First-principles data

Q: What does r2SCAN give for Fe2Co2Ni (#139)?
A: The site moments (Fe) is 3.07 μB, the site moments (Co) is 1.98 μB and the site moments (Ni) is 0.89 μB.

Task: estimate the r²SCAN+rVV10 result for CsCeTe4 (#125).
Answer: site moments (Ce) 0.98 μB

Q: What does r2SCAN give for Hf3WFe8 (#160)?
A: The site moments (W) is 0.04 μB.

Q: What does r2SCAN give for Co5Rh (#12)?
A: The site moments (Rh) is 0.87 μB.